rev-vdW-DF2 predicts that SiH3SiH2 adsorbate on the Si-terminated (111) surface of CoSi2 precovered with 3.4 C₂H₅C₅H₄ per nm² (1.49 nm² cell) (remark: this method missed its lab check on clean surfaces; the layer has a lower arrangement that the search missed) has a formation energy (against SiH4(g) and H2(g)) of -0.21 eV.
HISS gives vacant N site near the boundary between Al2SiO5 and GaN(0001) (1.5 Å into the GaN from interface 1, the Ga face, (0001), of GaN against Al2SiO5, at a site bonded to 4 Ga, Fermi level at the VBM of GaN, against N2 molecules) (remark: one site in one model; the defect moves or rebonds away from this site; not checked against measurements) a formation energy (charge +1) of 0.53 eV.